Calculated properties

Formula; Space group; Case; Method; Remark; Result; experiment
CuNOF4; I4cm, no. 108; (112) surface; r2SCAN+U+rVV10; may be polar; surface energy 0.30 J/m²; -
TaTcSi; Ima2, no. 46; -; DFT-r2SCAN; -; atomic volume 14.8 A^3/atom; -
Th3GeO8; P4/nbm, no. 125; start: r²SCAN, carriers: holes; G₀W₀@r2SCAN, with spin-orbit coupling where it matters, averaged at 300 K, over all directions; -; G₀W₀ mean hole effective mass mh* 7.66 m_e; -
Gd2O3; R-3c, no. 167; -; DFT-r2SCAN; -; bulk modulus 137 GPa; Gd2O3 (cubic C-type, Ia-3): bulk modulus 134 GPa (pressure derivative fixed at 4)